First-principles data

According to LDA, the beryllium silver gallium sulfide BeAgGaS3 in #2 has a theoretical Eg of 1.8 eV. At the AM05 level, a neutral O vacancy (4-fold site) in YAlO3 in Pnma (40-atom cell, from the pure elements) (remark: doubtful: it includes the strain energy of another functional's geometry) shows a formation energy of 6.6 eV. At the LDA level, the (0001) surface of ScAu3 in P63/mmc (9.6 Å film) (remark: doubtful: it includes the strain energy of another functional's geometry) shows an E_surf of 1.5 J/m2. At the PBEsol level, the (11-20) face of Sc4CdPb intermetallic in #187 (5.0-Å-thick slab) shows an average distance from each atom to its closest neighbor of 3.000 angstrom, a distance between the top and bottom atomic planes of the slab of 3.054 angstrom and a minimum atomic pair distance r_min of 2.945 angstrom. According to PBEsol, the (11-20) face of cadmium zinc selenide CdZnSe2 in #156 (6.2-Å-thick slab) has an EA of 3.9 eV. According to PBE, the (001) surface of rock-salt ScN in Fm-3m (18.0 Å film) has an average distance from each atom to its closest neighbor of 2.226 angstrom, a distance between the top and bottom atomic planes of the slab of 15.71 angstrom and a minimum atomic pair distance r_min of 2.183 angstrom. At the PBEsol level, the (11-20) face of cadmium mercury zinc selenide CdHgZnSe3 in #156 (8.4-Å-thick slab) shows an E_surf of 0.3 J/m2. According to PBE, Zn_Cu (site 2 of 2) in Cu3AsSe4 in #121 (with 16.7% zinc) has a cell parameter a of 5.690 angstrom, a c-axis lattice parameter of 11.25 angstrom, an average distance from the impurity site to the 4 nearest atoms of 2.500 angstrom and a volumetric strain based on volume per atom of 2.406 %. At the PET-OMat-S (machine-learned potential) level, neutral V_In (site 1 of 2) in silver copper indium sulfide AgCuIn2S4 in #82 (32-atom cell, chemical potentials of the pure elements) shows a formation energy of 3.3 eV. According to HSE06@PBE, a 2D form of 1T-tin diselenide in #164 (1 ML) has an IP of 6.4 eV. According to PBEsol, Sn4SiGeN8 in #6 (remark: doubtful: it includes the strain energy of another functional's geometry) has a heat of formation of 0.1 eV/atom. At the MACE-MPA-0 (machine-learned potential) level, neutral V_Si in β-silicon nitride (28-site supercell, μ_N at the N-rich limit) shows a formation energy of 8.9 eV. According to rev-vdW-DF2, a 2D form of tin lead oxide SnPb3O4 in #107 (1 ML) (remark: doubtful) has an EA of 2.8 eV. According to PET-MAD-S 1.6 (machine-learned potential), GeSi2N4(010) surface in #11 (7.4-Å-thick slab) has an E_surf of 2.7 J/m2. According to PBE, the (111) surface of NiSi2 in Fm-3m (15.7 Å film) has a density of states within about 0.2 eV of the Fermi energy of 0.333 states/eV per atom. Measurements on SrF2 (fluorite, Fm-3m) find a surface energy of 0.42 J/m² (controlled cleavage). At the PBEsol level, fluorite strontium fluoride(110) surface (6.0-Å-thick slab) (remark: doubtful: it includes the strain energy of another functional's geometry) shows an E_surf of 0.6 J/m2. At the HSE06@PBE level, GeSi2 in #44 shows a theoretical lowest direct bandgap of 1.648 eV. According to r²SCAN+D4, In3NP2(11-20) surface in #156 (3.9-Å-thick slab) has an IP of 5.7 eV. At the PBE level, the (001) face of indium molybdenum oxide In2MoO6 in #136 (9.6-Å-thick slab) shows an EA of 3.4 eV. According to r2SCAN, Cd_Li (3-fold site) in LiCaSn intermetallic in #187 (1 in every 12 substituted) has a cell parameter a of 4.896 angstrom, a c-axis lattice parameter of 10.88 angstrom, an average distance from the impurity site to the 3 nearest atoms of 2.870 angstrom and a volumetric strain based on volume per atom of 0.168 %. According to rev-vdW-DF2, the (11-20) surface of MoSi3C4 in P3m1 (4.6 Å film) has a density of states within about 0.2 eV of the Fermi energy of 0.298 states/eV per atom. According to PET-OMat-S (machine-learned potential), the (100) face of vanadium cobalt nickel silicide VCoNiSi6 in #107 (7.2-Å-thick slab) has an E_surf of 1.4 J/m2. At the r2SCAN level, the (100) face of lead beryllium magnesium sulfide Pb2Be2MgS5 in #12 (6.4-Å-thick slab) shows an IP of 5.6 eV. At the MACE-MPA-0 (machine-learned potential) level, a neutral Zn vacancy in Mg3ZnO4 in Cmmm (32-atom cell, from the pure elements) shows a formation energy of 3.6 eV. As measured, ZrSiS (P4/nmm) has a = 3.55 Å (tetragonal). According to r2SCAN, ZrSiS (zirconium silicon sulfide) in #129 has a cell parameter a of 3.549 angstrom and a c-axis lattice parameter of 8.143 angstrom. According to PBEsol, the titanium palladium silicide TiPdSi2 in #31 has a density of states within about 0.2 eV of the Fermi energy of 0.409 states/eV per atom. At the LDA level, the (11-20) face of RuIr intermetallic in #187 (8.1-Å-thick slab) shows a vacuum work function of 4.7 eV. According to PBEsol, CdZn4Se3Te2 in #160 has a G_Hill of 21.62 GPa, a Young's modulus (Voigt–Reuss–Hill average) of 57.25 GPa, an elastic tensor component C11 of 85.05 GPa, an elastic tensor component C12 of 38.91 GPa, an elastic tensor component C13 of 34.67 GPa and an elastic tensor component C33 of 103.1 GPa. According to LDA, neutral V_Cs in cesium lead bromide CsPb2Br5 in #140 (simulation box of 32 atoms) has an average outward relaxation of the first-neighbor shell around the defect of 0.033 angstrom and a displacement d_max of the most displaced host atom of 0.079 angstrom. At the PBE level, the (11-20) surface of TiAl in P-6m2 (10.1 Å film) shows a density of states within about 0.2 eV of the Fermi energy of 0.850 states/eV per atom. At the PBE+D3(BJ) level, a neutral W vacancy in WVS2Se2 in P-6m2 (24-atom cell, from the pure elements) shows a formation energy of 4.6 eV. According to PBE, Mg_Zn in zinc gallium aluminum oxide Zn2GaAl3O8 in #166 (1 in every 4 substituted) has a ΔE_sub of -2.6 eV.